| formula | symmetry | case | method | result |
|---|---|---|---|---|
| trigonal TaTiN | P3m1 | (01-13)-oriented surface | r²SCAN+rVV10 | surface formation energy 3.29 J/m² |
| Sr2Pt2Cd | Immm | - | DFT-r2SCAN | bulk modulus 69 GPa |
| monoclinic V2O5 (vanadium(V) oxide) | C2/m | Cr incorporated on the vanadium sublattice | the study of a defect (r²SCAN+rVV10, along one configuration coordinate) | defect emission linewidth (FWHM) at T = 300 K 0.56 eV; defect electron-phonon coupling strength (Huang-Rhys S) 8.2 |
| trigonal In2Mg2Se5 | P-3m1 | neutral vacancy on the Se sublattice | r²SCAN+rVV10 | change in net magnetic moment per vacancy 0.00 μB |